First-principles data

According to r2SCAN+D3(BJ), substitutional Sn on the Al site (Sn_Al) (site 3 of 4) in ordered AlSe₀.₇₅S₀.₂₅ [P3m1] (1 in 16) (remark: doubtful) has a substitution energy of 1.8 eV.
According to Stillinger-Weber (force field), Cd6Te3S2Se [Cm] has an arithmetic mean of the Voigt and Reuss shear moduli of 26.09 GPa, a Young's modulus (Voigt–Reuss–Hill average) of 66.44 GPa, a highest Γ-point phonon frequency of the simulation cell of 353.6 1/cm and an alloy formation enthalpy from the Cm parent compounds Cd₆S₅Se and Cd₆Te₅Se of 21.66 meV per atom.
At the PBEsol level, a thin (10-10)-oriented layer of Na₃Bi intermetallic (about 9 Å thick) shows an electron work function of 3.1 eV.
According to LDA, an atomically thin sheet of BiSbS₃ has a valence band maximum below the vacuum level of 6.2 eV.